Calculated properties

- WS2, neutral S vacancy in a sheet, 36-atom cell, W-rich: PET-OMat-S (machine-learned potential) defect formation enthalpy ΔH<sub>f</sub> 1.8 eV
- Eu<sub>2</sub>GaAl<sub>3</sub> (R-3m, #166), neutral antisite gallium on the aluminum sublattice (Ga<sub>Al</sub>), 24-atom cell, from the pure elements: PBEsol defect formation enthalpy ΔH<sub>f</sub> -0.2 eV
- orthorhombic ruthenium diboride, neutral hydrogen interstitial (H<sub>i</sub>), 24-atom cell, B-rich: r2SCAN defect formation enthalpy ΔH<sub>f</sub> 1.7 eV
- CuPt-ordered Ga<sub>2</sub>AsSb, neutral antimony vacancy (V<sub>Sb</sub>), 52-atom cell, from the pure elements: r2SCAN defect formation enthalpy ΔH<sub>f</sub> 2.8 eV